RbO4Cl [F-43m], at the lattice parameters of CsO4Cl; DFT-HSE06; calculated minimum direct band gap 6.718 eV